DFT-PBE gives a rhombohedral lanthanum aluminium oxide(11-20) slab (space group R-3c) (5.4 Å film) an electron affinity of 2.12 eV. DFT-PBEsol gives a Sn-for-Ge substitution in In2GeSiO7 (space group Cm) (1 in 4) a computed widest gap near the Fermi level of 2.319 eV and a computed gap between filled and empty levels of 2.319 eV. DFT-r2SCAN gives the (11-20) surface of Pt2NiCuAl5 (space group P3m1) (4.0 Å film) a work function of 4.50 eV. DFT-PBEsol predicts that a 2D slab of platinum(IV) selenide (PtSe2) has an electron affinity of 4.39 eV.